{"formula": "In2Ge", "sg": "Fm-3m", "case": "(110) surface, 11.9 Å film", "xc": "DFT-r2SCAN", "surface energy γ [J m⁻²]": 0.40}
{"formula": "MgZn3Te4", "sg": "P3m1", "case": "(11-20) surface, 6.5 Å film", "xc": "DFT-HSE06", "surface energy γ [J m⁻²]": 0.26}
{"formula": "monoclinic FePdSb4(001)", "sg": "P21/c, No. 14", "case": "12.8 Å film", "xc": "PET-OMat-S (machine-learned potential)", "surface energy γ [J m⁻²]": 0.30}
{"formula": "orthorhombic Y3Ir(100)", "sg": "Pnma, No. 62", "case": "3.6 Å film", "xc": "TM", "remark": "doubtful: it includes the strain energy of another functional's geometry", "surface energy γ [J m⁻²]": 1.48}
{"formula": "hexagonal Zr6Ga2Al(10-10)", "sg": "P-62m, No. 189", "case": "13.0 Å film", "xc": "PET-OMAD-S (machine-learned potential)", "surface energy γ [J m⁻²]": 1.73}
{"formula": "Ag2HgI4", "sg": "I-42m", "case": "(101) surface, 5.7 Å film", "xc": "DFT-r2SCAN", "surface energy γ [J m⁻²]": 0.10}
{"formula": "Ni2Cu7", "sg": "P-31m", "case": "(10-10) surface, 15.0 Å film", "xc": "EAM (force field)", "surface energy γ [J m⁻²]": 2.43}
{"formula": "Ga3AlP2Sb2", "sg": "P3m1", "case": "(11-20) surface, 10.2 Å film", "xc": "rMS-RPBEl", "remark": "doubtful: it includes the strain energy of another functional's geometry", "surface energy γ [J m⁻²]": 0.32}
{"formula": "tetragonal Mg2Si(100)", "sg": "P4/nmm, No. 129", "case": "8.3 Å film", "xc": "DFT-r2SCAN", "surface energy γ [J m⁻²]": 0.77}
{"formula": "tetragonal BaAg4Zn4(001)", "sg": "I4/m, No. 87", "case": "9.1 Å film", "xc": "DFT-HSE06", "remark": "doubtful: it includes the strain energy of another functional's geometry", "surface energy γ [J m⁻²]": 0.75}
{"formula": "tetragonal Rb2SrSnTe4(100)", "sg": "I-42m, No. 121", "case": "13.0 Å film", "xc": "PET-OMat-S (machine-learned potential)", "surface energy γ [J m⁻²]": 0.13}
{"formula": "hexagonal TiTaAlN(11-20)", "sg": "P-6m2, No. 187", "case": "4.5 Å film", "xc": "r²SCAN+SOC", "remark": "doubtful: it includes the strain energy of another functional's geometry", "surface energy γ [J m⁻²]": 2.33}
{"formula": "orthorhombic CoNiAl3(010)", "sg": "Imm2, No. 44", "case": "5.5 Å film", "xc": "DFT-PBEsol", "surface energy γ [J m⁻²]": 2.00}
{"formula": "tetragonal U2SbN2(100)", "sg": "I4/mmm, No. 139", "case": "3.8 Å film", "xc": "DFT-PBEsol", "surface energy γ [J m⁻²]": 1.42}
{"formula": "monoclinic Ta2Nb9(001)", "sg": "C2/m, No. 12", "case": "12.4 Å film", "xc": "HSEsol", "remark": "doubtful: it includes the strain energy of another functional's geometry", "surface energy γ [J m⁻²]": 2.85}
{"formula": "hexagonal Ti4InBiN2(11-20)", "sg": "P-6m2, No. 187", "case": "4.8 Å film", "xc": "DFT-HSE06", "remark": "doubtful: it includes the strain energy of another functional's geometry", "surface energy γ [J m⁻²]": 1.40}
{"formula": "hexagonal CoV(10-10)", "sg": "P63/mmc, No. 194", "case": "12.2 Å film", "xc": "DFT-r2SCAN", "remark": "doubtful", "surface energy γ [J m⁻²]": 2.81}
{"formula": "monoclinic Mn2TiS4(010)", "sg": "Cm, No. 8", "case": "4.8 Å film", "xc": "DFT-PBEsol", "surface energy γ [J m⁻²]": 0.88}
{"formula": "rhombohedral Ca4MgTe5(11-20)", "sg": "R-3m, No. 166", "case": "6.6 Å film", "xc": "DFT-PBEsol", "surface energy γ [J m⁻²]": 0.71}
{"formula": "cubic NbRhSb(110)", "sg": "F-43m, No. 216", "case": "10.9 Å film", "xc": "DFT-r2SCAN", "surface energy γ [J m⁻²]": 1.12}
{"formula": "rhombohedral SrCa2Zn2Ga2(11-20)", "sg": "R-3m, No. 166", "case": "9.0 Å film", "xc": "DFT (LDA)", "remark": "doubtful: it includes the strain energy of another functional's geometry", "surface energy γ [J m⁻²]": 1.12}
{"formula": "tetragonal Ca5Ag4Zn(110)", "sg": "P4/mmm, No. 123", "case": "7.8 Å film", "xc": "DFT-r2SCAN", "surface energy γ [J m⁻²]": 0.70}
{"formula": "YAgSn", "sg": "P63mc", "case": "(10-10) surface, 12.1 Å film", "xc": "SevenNet-0 (machine-learned potential)", "surface energy γ [J m⁻²]": 1.11}
{"formula": "Ag3Al4", "sg": "R-3m", "case": "(11-20) surface, 5.9 Å film", "xc": "DFT-r2SCAN", "remark": "doubtful: the cells may differ in a second way, such as a distortion that only some of them made, so their differences needn't come from the stated change", "surface energy γ [J m⁻²]": 0.91}